Task: estimate the r2SCAN ΔSCF on r2SCAN+rVV10 geometries result for a surface Al atom (bonded to 3 O, and to Cl of the adsorbate; 0.6 Å above the adsorbate-free surface's top heavy atom; one of 3 alike) beside reacted PCl3 (split into P (on O) and 3 × Cl (on Al)) on bare α-Al2O3(0001) (coverage 0.73 per nm²) (remark: its lab check passed, but had no case like this; its calibration, in a metal, may not carry over; other products may be lower).
Answer: Al 2p3/2 BE (vs. E_vac of the adsorbate-free surface, one-point calibration to experiment) 78.80 eV